intermetallic W2Ni7Pd [C2/m, #12] by r²SCAN => magnetic moment 0.00 μB/atom
tetragonal FOY by r²SCAN => magnetic moment 0.00 μB/atom
B2HfMnO6 [R-3, #148] by r2SCAN+U => magnetic moment 0.00 μB/atom
Ba2YO3 [I4mm] by r2SCAN+rVV10 (remark: the magnetic order is undecided) => magnetic moment 0.17 μB/atom
intermetallic Hf2Al [P63/mmc, #194] by r²SCAN => magnetic moment 0.00 μB/atom
CsO3Sb [R-3, #148] by r²SCAN => magnetic moment 0.00 μB/atom
monoclinic AsGe [C2/m, #12] by HSEsol => magnetic moment 0.00 μB/atom
BaO6PbScTa [R3m, #160] by r²SCAN => magnetic moment 0.00 μB/atom
intermetallic NbHgZn6 [Fm-3m, #225] by r2SCAN+rVV10 => magnetic moment 0.00 μB/atom
palladium telluride PdTe2 [Pa-3, #205] by r²SCAN => magnetic moment 0.00 μB/atom
F5MoOTe2 [P-1, #2] by r2SCAN+rVV10 => magnetic moment 0.00 μB/atom
Sr2BeSb2 [I-42d] by r2SCAN+rVV10 => magnetic moment 0.00 μB/atom